First-principles data

Compound  Case  Functional  Result
gaseous TiF4⁻  doublet, anion of: titanium tetrafluoride  ωB97X-D3(BJ)  Ti(center)–F(ligand) distance 1.865 angstrom; minimum bond angle θ(F–Ti–F) 103 °; largest angle subtended at Ti by two F atoms 123 °
protolysis reaction TiF₄(g) + CH₃CH(CH₃)OH(g) → Ti(CH₃CH(CH₃)O)F₃(g) + HF(g)  -  ωB97X-D3(BJ)  Ti–F bond distance (reacting bond, first reactant) 1.74 angstrom; Mayer's bond order for the reacting titanium-fluorine bond in the first-listed reactant 0.98; Hirshfeld partial charge on the Ti atom of the first reactant 0.84 e; length of the reacting H–O bond in the second reactant 0.96 angstrom; Mayer's bond order for the reacting hydrogen-oxygen bond in the second-listed reactant 0.98
bimolecular gas-phase exchange TiF₄ + Zn(C₂H₅)₂ → Ti(C₂H₅)F₃ + Zn(C₂H₅)F  -  ωB97X-D3(BJ)  Ti–F bond distance (reacting bond, first reactant) 1.74 angstrom; Mayer's bond order for the reacting titanium-fluorine bond in the first-listed reactant 0.98; Hirshfeld partial charge on the Ti atom of the first reactant 0.84 e; length of the reacting Zn–C bond in the second reactant 1.96 angstrom; Mayer's bond order for the reacting zinc-carbon bond in the second-listed reactant 0.97; Zn Hirshfeld charge (reactant 2) 0.48 e
bimolecular gas-phase exchange TiF₄ + AlI₃ → TiF₃I + AlFI₂  -  ωB97X-D3(BJ)  Ti–F bond distance (reacting bond, first reactant) 1.74 angstrom; Mayer's bond order for the reacting titanium-fluorine bond in the first-listed reactant 0.98; Hirshfeld partial charge on the Ti atom of the first reactant 0.84 e; length of the reacting Al–I bond in the second reactant 2.43 angstrom; Mayer's bond order for the reacting aluminum-iodine bond in the second-listed reactant 1.29; Al Hirshfeld charge (reactant 2) 0.35 e
first-order saddle point on the gas-phase ligand-exchange pathway from TiF₄ + SiH₂Cl₂ to TiClF₃ + SiH₂ClF  singlet-state reaction  ωB97X-D3(BJ)  interatomic distance R(Ti-F) of the cleaving bond 2.05 angstrom; Mayer bond order (MBO) of the Ti–F bond being broken 0.34; interatomic distance R(Si-Cl) of the cleaving bond 2.39 angstrom; Mayer bond order (MBO) of the Si–Cl bond being broken 0.56; r(Ti–Cl) for the bond being formed 2.35 angstrom; forming-bond Ti-Cl Mayer BO 0.70